Calculated properties

We ran EAM (force field) on Fe<sub>4</sub>PtNi<sub>3</sub> in Cmmm and found that its lowest zone-centre optic mode frequency (negative when imaginary) is 87.67 1/cm.
We ran PBEsol on R8 Si in R-3 and found that its lowest zone-centre optic mode frequency (negative when imaginary) is 119.0 1/cm.
We ran PBE on Sn2SSe in Pmm2 (-1.5% uniaxial strain along [010], other dimensions held) and found that its lowest zone-centre optic mode frequency (negative when imaginary) is -27.72 1/cm.
When LiNbO3 (R3c) is measured, the electronic permittivity is 4.5 (single crystal, at 1060 nm, square of refractive index at 1.06 um). When LiNbO<sub>3</sub> in C2/m is calculated with PBEsol, the lowest zone-centre optic mode frequency (negative when imaginary) is 64.01 1/cm and the relative permittivity ε<sub>r</sub> (electronic contribution, averaged over directions) is 4.378.